Computed values

When SrMgAl4 (P6/mmm) (+1% uniaxial strain along [11-20]) is calculated with r²SCAN (remark: doubtful: the k-mesh, or the interpolation on it, may be too coarse), the V/N is 22.5 Å³/atom.
We ran r²SCAN on rhombohedral Al2 As3 Ga1 (R3, No. 146) and found that its ε_s is 11.1.
We ran r²SCAN on monoclinic Li3 Nb1 O4 (C2/m, No. 12) and found that its theoretical band-gap energy is 2.85 eV.
When TaSn2 (I4/mcm) is calculated with PBEsol, the intrinsic resistivity at 300 K is 25.7 μΩ cm.
We ran MS-PBEl on cubic Fe1 Si2 (Fm-3m, No. 225) (+2.4% equibiaxial strain in (001)) and found that its DOS within ~0.2 eV of E_F is 0.859 states/eV per atom, its average electron speed at the Fermi level is 4.141 10⁵ m/s, its elastic strain energy is 6.259 meV/atom and its mean in-plane normal stress in the tension-positive convention is 3.611 GPa.
We ran rVV10 on rhombohedral Ac1 Br1 Ge1 Mg1 (R-3m, No. 166) and found that its E_form is -1.15 eV/atom.
We ran PBEsol on orthorhombic Cu2 S2 Se2 Sn1 Zn1 (Fmm2, No. 42) and found that its E_form is -0.42 eV/atom.
We ran HSE06 on monoclinic Lu1 O4 Sc1 (Cm, No. 8) and found that its theoretical E_g (direct) is 5.655 eV.
When tetragonal As4 Be1 Ge2 Zn1 (I-4, No. 82) (uniaxial strain ε = +0.5% along [110]) is calculated with MN12-SX, the theoretical band-gap energy is 0.98 eV.
We ran r²SCAN on Pb3SnSe2Te2 (R3m) (remark: doubtful) and found that its orientationally averaged effective hole mass (harmonic average) is 0.118 m_e.
We ran r²SCAN on trigonal Ba1 Bi2 La1 Ni2 (P-3m1, No. 164) and found that its softest optical mode frequency at q = 0 (negative if unstable) is 43.40 cm⁻¹.
We ran r2SCAN+SOC on orthorhombic Ga2 In1 Pd3 Rh3 Zn3 (Cmm2, No. 35) and found that its theoretical band-gap energy is 0.00 eV.
We ran PBEsol on cubic Ge1 Li1 Rh1 Ti1 (F-43m, No. 216) (fixed LiHfRhGe cell) and found that its theoretical band-gap energy is 1.04 eV.
We ran HSE06 on monoclinic Br1 Ca1 In1 O2 (C2/m, No. 12) and found that its softest optical mode frequency at q = 0 (negative if unstable) is 57.68 cm⁻¹.
We ran HSE06 on Hf2TaMoC4 (I4/mmm) (remark: doubtful: it includes the strain energy of another functional's geometry) and found that its E_form is -0.67 eV/atom.
We ran PET-MAD-S 1.6+D3(BJ) (machine-learned potential) on hexagonal As1 In3 P2 (P63mc, No. 186) and found that its bulk elastic modulus is 64 GPa.
When cubic Cu2 La1 Mg1 (Fm-3m, No. 225) (+3.6% equibiaxial strain in (111)) is calculated with HSE12s, the theoretical band-gap energy is 0.00 eV.
When orthorhombic Hg1 Mg1 S3 Zn1 (Pmm2, No. 25) is calculated with r²SCAN, the mass per unit volume is 4.729 g/cc, the mean NN distance is 2.417 Å, the lattice parameter a is 3.980 Å, the lattice parameter b is 3.986 Å, the lattice constant c is 17.11 Å and the mean distance between the sulfur site and the 4 closest atoms is 2.452 Å.
We ran LDA on hexagonal Cd1 Pt3 (P-6m2, No. 187) and found that its E_form is -0.08 eV/atom.
When tetragonal O3 W1 (P4/nmm, No. 129) (shear strain of +1.5% between the [001] and [110] directions) is calculated with HSE06, the theoretical band-gap energy is 1.76 eV. As measured, unstrained O3 W1 (phase not stated) has a band gap of 2.8 eV (indirect, approximate).
When Pb2HfZrO6 (P1) (at 3 GPa) is calculated with HSE06, the theoretical band-gap energy is 3.66 eV.
When Mo3Pt (P2/m) is calculated with r²SCAN, the DOS within ~0.2 eV of E_F is 0.824 states/eV per atom and the average electron speed at the Fermi level is 3.974 10⁵ m/s.
We ran PBEsol on rhombohedral As1 N1 Ti2 (R3m, No. 160) and found that its intrinsic resistivity at 300 K is 20.9 μΩ cm.
When cubic Ag6 In1 Sn1 (Fm-3m, No. 225) is calculated with PET-OMat-S (machine-learned potential), the softest optical mode frequency at q = 0 (negative if unstable) is 52.90 cm⁻¹.
When rhombohedral Re1 S4 Sn1 (R3m, No. 160) is calculated with LDA, the DOS within ~0.2 eV of E_F is 0.393 states/eV per atom.
When trigonal N1 Ti1 V1 (P3m1, No. 156) is calculated with MACE-MPA-0 (machine-learned potential), the V/N is 11.4 Å³/atom.
We ran PET-OMat-S (machine-learned potential) on rhombohedral Al1 Sb1 Te1 Zn1 (R3m, No. 160) (uniaxial strain ε = +2% along [1-100]) and found that its elastic strain energy is 2.500 meV/atom and its stress along the uniaxial loading direction (positive for tension) is 1.317 GPa.
We ran WC on Y8Si5C (I-4) (+1.2% biaxial strain in the (001) plane) and found that its DOS within ~0.4 eV of E_F is 0.425 states/eV per atom.
When tetragonal N2 Si1 Sr1 (I-42d, No. 122) is calculated with HSE06, the softest optical mode frequency at q = 0 (negative if unstable) is 141.4 cm⁻¹.
We ran PBEsol on orthorhombic Co1 La1 Y1 (Immm, No. 71) (at 4 GPa) and found that its V/N is 22.8 Å³/atom.
We ran PBEsol on monoclinic N2 Ti1 V2 Zr1 (Pm, No. 6) and found that its V/N is 11.9 Å³/atom.
When Sr5Se4Te (Immm) (+3.6% uniaxial strain along [001], other dimensions held) is calculated with r²SCAN, the elastic strain energy is 9.513 meV/atom and the stress along the uniaxial loading direction (positive for tension) is 2.539 GPa.